{"formula": "Ga2Se2S", "sg": "Cm", "xc": "r2SCAN+D3(BJ)", "conduction-band effective mass [mₑ]": 0.20}
{"formula": "Sn₂TiS₃Se₃", "sg": "P3m1, trigonal", "xc": "r2SCAN+D3(BJ)", "conduction-band effective mass [mₑ]": 0.85}
{"formula": "Cs₂GeCl₅I", "sg": "I4mm, tetragonal", "xc": "DFT (PBEsol)", "conduction-band effective mass [mₑ]": 0.47}
{"formula": "BeHgMgSe₃", "sg": "Imm2, orthorhombic", "xc": "r2SCAN+rVV10", "conduction-band effective mass [mₑ]": 0.15}
{"formula": "Hg₃NBr₃", "sg": "Pm, monoclinic", "xc": "DFT (PBEsol)", "conduction-band effective mass [mₑ]": 0.18}
{"formula": "Ba₃SrAu₂O₄Br₂", "sg": "Cm, monoclinic", "xc": "DFT (PBEsol)", "remark": "doubtful", "conduction-band effective mass [mₑ]": 0.63}
{"formula": "MgSnGe2O4", "sg": "I4mm", "xc": "MVS", "conduction-band effective mass [mₑ]": 0.39}
{"formula": "ScY2N3", "sg": "Immm", "xc": "DFT (r2SCAN)", "remark": "doubtful", "conduction-band effective mass [mₑ]": 0.22}
{"formula": "Ga₂Al₂P₃Sb", "sg": "Amm2, orthorhombic", "xc": "MVS", "remark": "doubtful", "conduction-band effective mass [mₑ]": 0.29}
{"formula": "Sr₄OSe₃", "sg": "Pmmm, orthorhombic", "xc": "DFT (r2SCAN)", "remark": "doubtful", "conduction-band effective mass [mₑ]": 0.47}
{"formula": "Rb₂NaNbSe₄", "sg": "I-42m, tetragonal", "xc": "HISS", "conduction-band effective mass [mₑ]": 0.81}
{"formula": "Ca₆SeTe₅", "sg": "C2/m, monoclinic", "xc": "DFT (r2SCAN)", "remark": "doubtful", "conduction-band effective mass [mₑ]": 0.37}
{"formula": "GaIBr", "sg": "C2/m, monoclinic", "xc": "TM", "conduction-band effective mass [mₑ]": 0.32}
{"formula": "Sr₄N₂ClI", "sg": "R-3m, rhombohedral", "xc": "DFT (PBEsol)", "conduction-band effective mass [mₑ]": 0.51}
{"formula": "BeZn₃Hg₂S₅Se", "sg": "Cm, monoclinic", "xc": "DFT (PBEsol)", "conduction-band effective mass [mₑ]": 0.12}
{"formula": "cubic perovskite BaSiO3", "sg": "Pm-3m", "xc": "hybrid DFT (HSE06)", "conduction-band effective mass [mₑ]": 0.26}
{"formula": "In₂AlGaS₄", "sg": "P1, triclinic", "xc": "DFT-LDA", "conduction-band effective mass [mₑ]": 0.25}
{"formula": "BaSr2CaTe4", "sg": "P2/m", "xc": "DFT (PBEsol)", "remark": "doubtful", "conduction-band effective mass [mₑ]": 0.34}
{"formula": "Hg2Zn3S5", "sg": "R3m", "xc": "DFT-LDA", "conduction-band effective mass [mₑ]": 0.08}
{"formula": "Sr2CrO2Cl2", "sg": "I4/mmm", "xc": "DFT (PBEsol)", "remark": "not the ground state; doubtful", "conduction-band effective mass [mₑ]": 0.68}
{"formula": "Sr₂HgO₂Br₂", "sg": "C2/m, monoclinic", "xc": "DFT (PBEsol)", "conduction-band effective mass [mₑ]": 0.45}
{"formula": "MgPbHg₂S₄", "sg": "I-42m, tetragonal", "xc": "DFT-LDA", "conduction-band effective mass [mₑ]": 0.38}
{"formula": "Pb2TiSnO6", "sg": "P4mm", "xc": "DFT (r2SCAN)", "remark": "doubtful", "conduction-band effective mass [mₑ]": 0.84}
{"formula": "RbIrSe₂", "sg": "R-3m, rhombohedral", "xc": "DFT (r2SCAN)", "conduction-band effective mass [mₑ]": 0.32}
{"formula": "ZnHfO3", "sg": "R-3", "xc": "DFT-LDA", "conduction-band effective mass [mₑ]": 0.40}
{"formula": "B7N2P4As", "sg": "R3m", "xc": "DFT (PBEsol)", "remark": "doubtful", "conduction-band effective mass [mₑ]": 0.34}
{"formula": "TaRuAs", "sg": "F-43m, cubic", "xc": "MGGAC", "conduction-band effective mass [mₑ]": 0.32}
{"formula": "TaPtTl", "sg": "F-43m, cubic", "xc": "DFT (r2SCAN)", "conduction-band effective mass [mₑ]": 0.76}
{"formula": "Bi2SeO6", "sg": "Ccce", "xc": "DFT-LDA", "conduction-band effective mass [mₑ]": 0.46}
{"formula": "CdGe₂Br₆", "sg": "C2/m, monoclinic", "xc": "r2SCAN+rVV10", "conduction-band effective mass [mₑ]": 0.49}
{"formula": "Rb₃InH₆", "sg": "Fm-3m, cubic", "xc": "TASK", "conduction-band effective mass [mₑ]": 0.40}
{"formula": "TlAlPAs", "sg": "Cc, monoclinic", "xc": "TM", "conduction-band effective mass [mₑ]": 0.07}